{"compound": "RuMoWV", "space_group": "F4̄3m, #216", "system": "(110) face, t_film = 6.5 Å", "method": "r2SCAN", "DOS near E_F (about ±0.2 eV) [states/eV per atom]": 0.964}
{"compound": "Zr₂ScMg", "space_group": "P4mm, #99", "system": "(110) face, t_film = 4.5 Å", "method": "r2SCAN", "DOS near E_F (about ±0.2 eV) [states/eV per atom]": 1.233}
{"compound": "AlCo₂U₂", "space_group": "P4/mbm, #127", "method": "r2SCAN", "DOS near E_F (about ±0.2 eV) [states/eV per atom]": 1.474}
{"compound": "Sc₂SbTe", "space_group": "R3̄m, #166", "system": "(112̄0) face, t_film = 6.2 Å", "method": "HSE06", "DOS near E_F (about ±0.2 eV) [states/eV per atom]": 0.385}